GGA-PBEsol gives tetragonal SnPbTi2O6 in I4mm a longitudinal acoustic velocity (polycrystalline average) of 4.359 km/s, a transverse acoustic velocity vT in polycrystalline form of 2.465 km/s and a ΘD (elastic) of 347.1 K.
PET-OMat-S (machine-learned potential) gives cubic Nb3Ni in Pm-3n a lowest zone-center optical phonon frequency (negative if imaginary) of 115.7 cm⁻¹.